Calculated properties

grain boundary diffusion of Ta in bcc Mo along the Σ3(111)[1-10] symmetric tilt boundary
functional: RPBE
remark: the same calculation in r2SCAN missed its lab check
solute segregation energy from the preferred site in bulk molybdenum (negative for binding): 0.02 eV

interphase-boundary diffusion of Ta along coincidence-matched Mo(110)/β-Si3N4(0001), 15:2 surface unit cells, twist angle 19.5°, in-plane strain in Si3N4 of 3.6% and 1.5%
functional: DFT (r2SCAN)
remark: this method missed its lab check; an idealized interface
solute segregation energy from the preferred site in bulk molybdenum (negative for binding): -0.42 eV